Task: estimate the GGA-PBEsol result for Rh₄NiIn₅(101) surface (No. 123) (9.2 Å film).
Answer: WF 4.09 eV

Task: estimate the HSE result for LaAuAs(112̄0) surface (No. 194) (6.6 Å film).
Answer: WF 3.54 eV

Task: estimate the HSE result for a (100) film of Ag2Sn (about 7 Å thick, with Zr for the outermost Sn).
Answer: WF 3.52 eV

Q: What does r²SCAN give for the (100) surface of RhNi4 (I4/m) (8.4 Å film)?
A: The WF is 4.66 eV.

Task: estimate the r²SCAN result for CaZr₄Zn₅(110) surface (No. 123) (4.7 Å film).
Answer: WF 3.69 eV

Q: What does LDA give for SrMgZn₂Ge₂(112̄0) surface (No. 164) (8.6 Å film)?
A: The WF is 3.19 eV.

Q: What does GGA-PBEsol give for the (110) surface of ZrV2Ru3 (P4/mmm) (8.4 Å film)?
A: The WF is 4.45 eV.

Q: What does r²SCAN give for BaMgAu₂Al₂(112̄0) surface (No. 164) (6.7 Å film)?
A: The WF is 3.64 eV.

Task: estimate the HISS result for the (100) surface of In4PAs2Sb (I-42m) (15.4 Å film) (remark: doubtful).
Answer: WF 4.60 eV

Task: estimate the r²SCAN result for an aluminum atom occupying a silicon lattice site (Al_Si) in a sheet of SiTe₂ (1 in 8).
Answer: WF 5.37 eV

Q: What does r²SCAN+SOC give for the (010) surface of Gd2B3C2 (Cmmm) (6.8 Å film)?
A: The WF is 5.61 eV.

Task: estimate the LDA result for an atomically thin sheet of Hf₃V₂S₁₀ (No. 12) (2 layers).
Answer: WF 6.17 eV

Task: estimate the r²SCAN result for WGe₂(100) surface (No. 62) (12.7 Å film).
Answer: WF 4.99 eV

Task: estimate the PBEsol+SOC result for BaMnP(100) surface (No. 129) (3.8 Å film).
Answer: WF 3.31 eV

Task: estimate the GGA-PBEsol result for Nb₂Au(100) surface (No. 129) (6.7 Å film).
Answer: WF 3.89 eV

Q: What does WC give for the (010) surface of Ti3VC2N2 (Cm) (7.4 Å film)?
A: The WF is 3.32 eV.

Q: What does HSE give for YAuSi(112̄0) surface (No. 186) (6.4 Å film)?
A: The WF is 4.27 eV.

Q: What does optB88-vdW give for IrPdSi₂(010) surface (No. 26) (12.1 Å film)?
A: The WF is 4.40 eV.

Q: What does BEEF-vdW give for a (010)-oriented film of W₂Ga₂Al₇ (about 12 Å thick (on the ordered crystal's own axes), with Pb for the outermost Ga)?
A: The WF is 4.09 eV.

Q: What does BEEF-vdW give for Au₄Cu₅Zn(110) surface (No. 12) (11.2 Å film)?
A: The WF is 4.88 eV.

Task: estimate the r²SCAN+SOC result for the (100) surface of V4NiGa (Cmmm) (7.8 Å film).
Answer: WF 4.53 eV

Q: What does SCAN+rVV10 give for the (100) surface of MgCoGe (P4/nmm) (17.3 Å film)?
A: The WF is 4.41 eV.

Q: What does HSE03 give for a (101̄0)-oriented film of Ta₂Fe₃Co (about 12 Å thick (on the ordered crystal's own axes), with Mo for the outermost Fe) (remark: doubtful)?
A: The WF is 4.24 eV.

Q: What does WC give for Ag₈Cu(100) surface (No. 12) (8.7 Å film)?
A: The WF is 4.37 eV.

Task: estimate the HSE result for the (110) surface of Pt3Si (C2/m) (4.5 Å film).
Answer: WF 5.39 eV

Task: estimate the AM05 result for Au₃GaSn(001) surface (No. 11) (8.6 Å film).
Answer: WF 4.17 eV

Task: estimate the LDA result for the (100) surface of MnFeHfSi2 (I-4m2) (7.4 Å film).
Answer: WF 4.77 eV

Task: estimate the GGA-PBEsol result for TaNb₆(100) surface (No. 139) (4.9 Å film).
Answer: WF 3.79 eV

Task: estimate the GGA-PBEsol result for Y₄RuNi₃(110) surface (No. 123) (9.5 Å film).
Answer: WF 3.34 eV

Q: What does r²SCAN+SOC give for LaPd₂Sn₂(110) surface (No. 12) (13.0 Å film)?
A: The WF is 4.52 eV.

Q: What does optPBE-vdW give for Cs₂TaI₆(111) surface (No. 225) (19.7 Å film)?
A: The WF is 4.00 eV.

Q: What does AM05 give for Zr₃Ta₂C₅(100) surface (No. 12) (4.7 Å film) (remark: doubtful)?
A: The WF is 4.25 eV.